First-principles data

Calculations on Ti$_{3}$SiO$_{8}$ in Immm with PBE (remark: doubtful: it includes the strain energy of another functional's geometry) yield a ΔE$_{mix}$ vs. P42/mnm TiO$_{2}$ and P42/mnm SiO$_{2}$ of 39.89 meV atom⁻¹.